r2SCAN predicts that the (20-1) surface of V5Se8 (space group C2/m) (remark: on (20−1), next to Se and V) has a final-state energy for N2 dissociation onto adjacent sites (r2SCAN) of 2.44 eV.
G0W0 with spin-orbit coupling gives tetragonal AgCdAlTe3 (space group P-4, tetragonal) a theoretical Eg of 1.76 eV.